| Formula | Space group | System | Method | Remark | Result |
|---|---|---|---|---|---|
| KNO3 | R3m | at 4 GPa | HSE06@PBE | - | computed smallest valence-to-conduction band gap at the same k-point 5.136 eV |
| YPb3 | Pm-3m | - | GGA-PBEsol | without LO-TO splitting | maximum zone-center phonon frequency (no LO-TO splitting) 124 cm⁻¹ |